{"compound": "Cu4Zn3", "space_group": "R-3", "system": "gallium atom occupying a zinc lattice site (Ga_Zn), 1 of 12 replaced", "method": "WC", "density of states within about 0.4 eV of the Fermi level [states/eV per atom]": 0.260}
{"compound": "BeB2C2", "space_group": "Pmmn", "system": "neutral beryllium on the boron site (Be_B) (site 3 of 3), 40 atoms per supercell, pure elements as reference", "method": "r2SCAN+rVV10", "defect formation energy [eV]": 2.82}
{"compound": "VNi2Al", "space_group": "Fm-3m", "system": "(110)-oriented surface, 8.1 Å thin film", "method": "PBEsol", "work function [eV]": 4.60}
{"compound": "rutile VO2", "space_group": "P42/mnm", "method": "PBEsol+U", "density of states within about 0.4 eV of the Fermi level [states/eV per atom]": 0.521, "spin polarisation near the Fermi level [%]": 100, "largest spin moment on one atom [μB]": 1.157}